Calculated properties

Pd in place of one Si atom 4.4 Å below the Si-terminated tetragonal WSi2(112) surface
functional: BEEF-vdW on rescaled rev-vdW-DF2 geometries
remark: the same calculation in rev-vdW-DF2 missed its lab check on pure metals
Pd-for-Si substitution energy vs. solid palladium and silicon: 2.11 eV

one platinum atom incorporated on the titanium sublattice of TiSi at 5.1 Å below the Si/Ti-terminated (210) face, cell axes ordered b < c < a
functional: r2SCAN+rVV10 on rescaled rev-vdW-DF2 geometries
remark: the same calculation in rev-vdW-DF2 missed its lab check on pure metals
Pt-for-Ti substitution energy vs. solid platinum and titanium: 1.87 eV